Formula	Space group	System	Theory	Remark	Result
CHf2In MAX phase	-	-	LAK	-	density of states N(E) averaged over approximately E_F ± 0.2 eV 0.231 states/eV per atom
N5Nb2Ti2V	I4mm	-	DFT-LDA	-	density of states N(E) averaged over approximately E_F ± 0.2 eV 0.514 states/eV per atom
GeSiTa	I4mm	-	DFT-LDA	-	density of states N(E) averaged over approximately E_F ± 0.2 eV 0.287 states/eV per atom; Fermi velocity averaged over the Fermi surface 7.463 10⁵ m/s
Ta3Sb	Pm-3n	-	GGA-PBE	-	density of states N(E) averaged over approximately E_F ± 0.2 eV 0.366 states/eV per atom
β-NNb2	P-31m	+1.2% biaxial strain in the (0001) plane	DFT-LDA	-	density of states N(E) averaged over approximately E_F ± 0.2 eV 0.398 states/eV per atom
HfV	Pm-3m	-	GGA-PBE	not the ground state	density of states N(E) averaged over approximately E_F ± 0.2 eV 1.444 states/eV per atom; Fermi velocity averaged over the Fermi surface 3.105 10⁵ m/s; spin polarization near E_F -29.04 %; largest local magnetic moment (spin contribution) 1.537 Bohr magnetons
Ge2PdPt3Si2	Pm	-	DFT-LDA	-	density of states N(E) averaged over approximately E_F ± 0.2 eV 0.257 states/eV per atom
WC-type MoN	-	-	MS2	-	density of states N(E) averaged over approximately E_F ± 0.2 eV 0.525 states/eV per atom; Fermi velocity averaged over the Fermi surface 6.570 10⁵ m/s
VGe2As	-	sheet, -1% biaxial strain in its plane	r2SCAN+rVV10	-	density of states N(E) averaged over approximately E_F ± 0.2 eV 0.366 states/eV per atom
FeRu	Cmmm	-	GGA-PBEsol	-	density of states N(E) averaged over approximately E_F ± 0.2 eV 1.362 states/eV per atom; Fermi velocity averaged over the Fermi surface 3.530 10⁵ m/s; spin polarization near E_F 4.36 %; largest local magnetic moment (spin contribution) 2.642 Bohr magnetons
VWCP	R3m	-	r2SCAN+rVV10	-	density of states N(E) averaged over approximately E_F ± 0.2 eV 0.495 states/eV per atom; Fermi velocity averaged over the Fermi surface 3.621 10⁵ m/s
NaTl	Fd-3m	-	GGA-PBE	-	density of states N(E) averaged over approximately E_F ± 0.2 eV 0.416 states/eV per atom; Fermi velocity averaged over the Fermi surface 6.661 10⁵ m/s
ordered InP0.5Sb0.5	R3m	at 3 GPa	GGA-PBEsol	doubtful	density of states N(E) averaged over approximately E_F ± 0.2 eV 0.038 states/eV per atom
PbSiGe2	R3m	-	GGA-PBE	-	density of states N(E) averaged over approximately E_F ± 0.2 eV 0.136 states/eV per atom
Ni3Ru3TiW	Pmm2	-	rSCAN	-	density of states N(E) averaged over approximately E_F ± 0.2 eV 0.911 states/eV per atom
CSW	C2/m	-	rev-vdW-DF2	-	density of states N(E) averaged over approximately E_F ± 0.2 eV 0.406 states/eV per atom